1. tetragonal CuAg in P4/mmm, uniaxial [100] strain of -1%: LAK density of states N(E) averaged over approximately E$_F$ ± 0.2 eV 0.269 states/eV per atom
2. tetragonal Ni$_5$Nb$_3$Ti$_2$ in P4/mmm: GGA-PBEsol density of states N(E) averaged over approximately E$_F$ ± 0.2 eV 1.070 states/eV per atom
3. tetragonal MoVNb$_2$ in P4/mmm: AM05 density of states N(E) averaged over approximately E$_F$ ± 0.2 eV 1.166 states/eV per atom, average band velocity magnitude at E$_F$ 4.697 10⁵ m/s
4. orthorhombic Au$_3$Ag$_5$ in Amm2: BEEF-vdW density of states N(E) averaged over approximately E$_F$ ± 0.2 eV 0.288 states/eV per atom
5. tetragonal RuMo$_2$Ti$_2$ in I4/mmm, uniaxial [100] strain of +2.4%: GGA-PBEsol density of states N(E) averaged over approximately E$_F$ ± 0.2 eV 0.494 states/eV per atom, strain energy per atom 8.926 meV/atom, axial stress under uniaxial loading (tensile positive) 8.349 GPa
6. monoclinic ZnAu$_2$Ba$_2$ in C2/m, +0.8% equibiaxial strain in (001): HSE03 density of states N(E) averaged over approximately E$_F$ ± 0.2 eV 0.610 states/eV per atom
7. monoclinic Ni$_3$PtGe$_4$ in Pm, uniaxial [010] strain of +1.5%: r²SCAN density of states N(E) averaged over approximately E$_F$ ± 0.2 eV 0.317 states/eV per atom, strain energy per atom 1.199 meV/atom, axial stress under uniaxial loading (tensile positive) 1.833 GPa
8. Sr2ZrRuO6 in Fm-3m: PBEsol+SOC density of states N(E) averaged over approximately E$_F$ ± 0.2 eV 0.267 states/eV per atom, largest atomic spin magnetic moment 1.392 μB, maximum absolute local orbital moment 0.048 μB
9. Fe5SbAs3 in Imm2, +4.5% shear strain between [001] and [100]: HSE density of states N(E) averaged over approximately E$_F$ ± 0.2 eV 0.269 states/eV per atom, degree of spin polarisation around E$_F$ 2.87 %, largest atomic spin magnetic moment 2.906 μB
10. tetragonal Pt$_2$BaP in I4$_1$/amd, +4.5% equibiaxial strain in (110): r²SCAN density of states N(E) averaged over approximately E$_F$ ± 0.2 eV 0.284 states/eV per atom, strain energy per atom 35.88 meV/atom, mean in-plane stress (negative in compression) 4.931 GPa
11. tetragonal Al$_3$W$_4$ in I4/mmm, in the unit cell of V$_4$Al$_3$: GGA-PBEsol density of states N(E) averaged over approximately E$_F$ ± 0.2 eV 0.607 states/eV per atom
12. monoclinic Cr$_2$CoSe$_4$ in C2/m, +1.5% equibiaxial strain in (001): OFR2 density of states N(E) averaged over approximately E$_F$ ± 0.2 eV 0.343 states/eV per atom, degree of spin polarisation around E$_F$ 82.15 %, largest atomic spin magnetic moment 3.021 μB